DFT results

| Formula | Symmetry | System | Theory | Remark | Binding energy of the complex (positive if association is favoured) [eV] |
|---|---|---|---|---|---|
| ruthenium (Ru) | P63/mmc | Si_Ru + H_i defect complex, 96-site supercell, pair separation 2.14 Å, 4 common host neighbors, H coordinated by 5 Ru | r2SCAN meta-GGA | not checked against measurements | -0.243 |
| copper (Cu) | Fm-3m | interstitial N paired with V substituting for Cu, separated by 4.08 Å, 1 host atom adjacent to both, 6 Cu around N, 108-site supercell | r2SCAN meta-GGA | not checked against measurements; may not be converged with the k-mesh | 0.020 |